First-principles data

Crystal, Symmetry, System, Functional, Remark, Result
Ni interstitial in a-Zr₂Al₂O₇, -, "for q = +1, averaged over cells with only the lowest-energy site of each counted", DFT-r2SCAN, this method missed its lab check; a learned potential made the glass, first-neighbour distance of the Ni atom 1.96 Å
Si, Fd-3m, "interstitial Ni at the Frank partial of vacancy type, Burgers vector 1/3⟨111⟩, line along ⟨110⟩, fault plane (111), core structure: 5/7 ring, with every atom fourfold, one defect per 15.4 Å of line", DFT-r2SCAN, -, "nearest-neighbor distance of Ni in bulk, q = 0 2.29 Å; Löwdin charge of Ni in the bulk, charge state 0 0.51 e; defect-induced volume change upon relaxation in the bulk, charge 0 4.3 Å3"
"a-SiOₓ, x = 1.5, with a single Ni interstitial", -, "for q = -1, averaged over cells with only the lowest-energy site of each counted", DFT-r2SCAN, this method missed its lab check; the glass is a bond-switching model, first-neighbour distance of the Ni atom 2.08 Å
Ni interstitial in a-Y₂O₃, -, "for q = +2, averaged over cells with only the lowest-energy site of each counted", DFT-r2SCAN, this method missed its lab check; a learned potential made the glass, first-neighbour distance of the Ni atom 1.88 Å